Calculated properties

Compound	Space group	Case	Theory	Remark	Net moment [μB/atom]
Sc4MnCu3	Pmmm, orthorhombic	-	PBEsol	-	0.17
MnPd10	C2/m, monoclinic	-	r2SCAN	-	0.70
(110)-oriented CrTi2Te4 surface	C2/m, monoclinic	10.8 Å thick	TASK	-	0.86
Mn3Ga2Al	P2/m, monoclinic	-	BEEF-vdW	-	1.26
Li2Cd2Ti	P4/m, tetragonal	-	GAM	-	0.43
MnRh3Ga2	P2/m, monoclinic	-	r2SCAN	-	0.78
EuAgSeF	-	(101)-oriented slab, ~11 Å thick, outermost Se replaced by S	PBEsol	-	1.74
Co2PdCuO	P4/mmm, tetragonal	-	PBEsol	-	0.58
NiMn	P2/m, monoclinic	-	PBEsol	doubtful	0.53
TiRh2Co	C2/m, monoclinic	-	r2SCAN	-	0.60
Ni3Cu	R-3m	(11-20) surface, 6.2 Å film	PBEsol	-	0.48
Co4Zn	I4/m, tetragonal	-	OFR2	-	1.28
Ba2SrIrO6	C2/m, monoclinic	-	revTPSS	-	0.30
(110)-oriented Mn2Au3Al surface	P4mm, tetragonal	7.1 Å thick	HSE06	-	1.49
Mn2Pd6Ag	C2/m, monoclinic	-	PBEsol	not the ground state	1.04
Tl2InTiCl6	R-3, rhombohedral	-	LDA	-	0.10
(101)-oriented RhCo surface	P4/mmm, tetragonal	10.5 Å thick	r2SCAN	-	1.56
ScInGaCrO6	R3, rhombohedral	-	AM05	-	0.30
YCo2P2	P4/nmm	(100) surface, 7.7 Å film	r2SCAN	-	0.02
(10-10)-oriented Ni5Al surface	P-62m, hexagonal	3.7 Å thick	r2SCAN	-	0.51
Rb2MnHgCl6	Fm-3m	(100) surface, 14.4 Å film	r2SCAN	not the ground state	0.50
NpSeO5	P2_1/m, monoclinic	-	rVV10+U	-	0.14
Fe3Co2Ni	P3m1, trigonal	-	PBEsol	not the ground state	1.28
Mn2Cr3AlSe8	R-3m, rhombohedral	-	PBEsol	-	1.36